Calculated properties

We ran r2SCAN ΔSCF on r2SCAN+rVV10 geometries on a surface Ta atom (bonded to 10 Ta, and to Cl and Hf of the adsorbate; 0.1 Å below the adsorbate-free surface's top heavy atom; one of 2 alike) beside intact adsorbed HfCl4 on bare Ta(110) (coverage 0.81 per nm²) (remark: its lab check passed, but had no case like this; partly dissociated, with a bond stretched by over 18%) and found that its Ta 4f7/2 core-level binding energy relative to EF (calibrated against one experimental peak) is 21.70 eV, its XPS chemical shift of Ta 4f7/2 from the substrate component is 0.14 eV, its Ta 4f7/2 BE shift from the substrate line (initial-state part only) is 0.14 eV and its screening component of the substrate-referenced tantalum 4f7/2 binding-energy shift is 0.00 eV.